DFT-r2SCAN run on tetragonal F4 Hg1 Mn1 in I4_1md, #109 finished: volume = 14.7 Å³ per atom